Calculated properties

| Crystal | Symmetry | Functional | Remark | Result |
|---|---|---|---|---|
| TaNbNi2Ga2 | P-4m2, No. 115 | HSE06 hybrid DFT | - | highest phonon frequency at q = 0 for the cell used in the calculation 280.8 1/cm; excess enthalpy over a mechanical mixture of F-43m TaNiGa and F-43m NbNiGa -0.242 meV atom⁻¹ |
| AgTaO3 | R-3c, No. 167 | r2SCAN+D3(BJ)-ATM | - | highest phonon frequency at q = 0 for the cell used in the calculation 932.1 1/cm |
| BaHN | Cmcm | r2SCAN meta-GGA | - | highest phonon frequency at q = 0 for the cell used in the calculation 3236 1/cm |
| Rb2V2Br5Cl | Amm2, No. 38 | r2SCAN meta-GGA | not the ground state | highest phonon frequency at q = 0 for the cell used in the calculation 293.2 1/cm; largest on-site spin moment 2.618 μ_B |
| Rb2NaInCl4 | P2/m, No. 10 | GGA-PBEsol | - | highest phonon frequency at q = 0 for the cell used in the calculation 164.0 1/cm |
| PbCd5Te6 | R3 | GGA-PBEsol | - | highest phonon frequency at q = 0 for the cell used in the calculation 152.7 1/cm |
| KZnHgAlS4 | C2, No. 5 | PET-MAD-S 1.6 (machine-learned potential) | - | highest phonon frequency at q = 0 for the cell used in the calculation 462.4 1/cm |
| ZrRuCo2C | P4/mmm | GGA-PBEsol | - | highest phonon frequency at q = 0 for the cell used in the calculation 793.6 1/cm |
| Li2PbGeTe3Se | Cm, No. 8 | HSE06 hybrid DFT | - | highest phonon frequency at q = 0 for the cell used in the calculation 310.4 1/cm |
| ZnIn3PTeSe3 | P1 | GGA-PBEsol | - | highest phonon frequency at q = 0 for the cell used in the calculation 327.4 1/cm; excess enthalpy over a mechanical mixture of P1 ZnIn3PTe4 and P1 ZnIn3PSe4 4.402 meV atom⁻¹ |
| RbLi2InBr4Cl2 | P-1, No. 2 | r2SCAN meta-GGA | - | highest phonon frequency at q = 0 for the cell used in the calculation 291.9 1/cm; excess enthalpy over a mechanical mixture of R-3 RbLi2InCl6 and R-3 RbLi2InBr6 -0.337 meV atom⁻¹ |
| TlPF4 | C2 | GGA-PBEsol | - | highest phonon frequency at q = 0 for the cell used in the calculation 766.5 1/cm |
| LuAgO | P4/nmm, No. 129 | MACE-MPA-0 (machine-learned potential) | - | highest phonon frequency at q = 0 for the cell used in the calculation 560.9 1/cm |
| InAl3P3As | Amm2, No. 38 | GFN1-xTB (tight binding) | - | highest phonon frequency at q = 0 for the cell used in the calculation 374.8 1/cm |
| CdAl4O7 | C2/c, No. 15 | r2SCAN meta-GGA | - | highest phonon frequency at q = 0 for the cell used in the calculation 926.8 1/cm |
| NaLi2Ce3S6 | C2/m, No. 12 | GGA-PBEsol | - | highest phonon frequency at q = 0 for the cell used in the calculation 257.2 1/cm; largest on-site spin moment 0.863 μ_B; excess enthalpy over a mechanical mixture of R-3m NaCeS2 and R-3m LiCeS2 9.093 meV atom⁻¹ |
| hexagonal La2O3 | P-3m1, No. 164 | PET-MAD-S 1.6 (machine-learned potential) | - | highest phonon frequency at q = 0 for the cell used in the calculation 529.6 1/cm |
| Rh4Sb3AsSe4 | R3, No. 146 | HSE06 hybrid DFT | - | highest phonon frequency at q = 0 for the cell used in the calculation 269.1 1/cm; excess enthalpy over a mechanical mixture of P213 RhSbSe and P213 RhAsSe 19.64 meV atom⁻¹ |
| Cu2CdSiSTe2Se | Cm, No. 8 | r2SCAN meta-GGA | - | highest phonon frequency at q = 0 for the cell used in the calculation 434.6 1/cm; excess enthalpy over a mechanical mixture of Cm Cu2CdSiSTe3 and Cm Cu2CdSiSSe3 16.98 meV atom⁻¹ |
| CaZnO2 | Pnma, No. 62 | r2SCAN meta-GGA | - | highest phonon frequency at q = 0 for the cell used in the calculation 630.4 1/cm |
| BaPbBr4 | P-1, No. 2 | r2SCAN+rVV10 | - | highest phonon frequency at q = 0 for the cell used in the calculation 141.7 1/cm |
| Ta4NbMo2 | Cmmm | HSE06 hybrid DFT | doubtful: differences from other cells or methods may come from unequal k-meshes, smearings or other settings | highest phonon frequency at q = 0 for the cell used in the calculation 322.2 1/cm |
| CsCl-type TiRu | - | r2SCAN meta-GGA | - | highest phonon frequency at q = 0 for the cell used in the calculation 295.8 1/cm; isotropic Poisson ratio (VRH) 0.279; aggregate compressional wave velocity V_P 6.750 km s⁻¹; S-wave velocity of the polycrystalline material 3.740 km s⁻¹; elastic Debye temperature θ_D 508.8 K |
| SnSi | F-43m | r2SCAN meta-GGA | - | highest phonon frequency at q = 0 for the cell used in the calculation 350.0 1/cm; alloy formation energy referenced to the Fd-3m phases of silicon and tin 148.1 meV atom⁻¹ |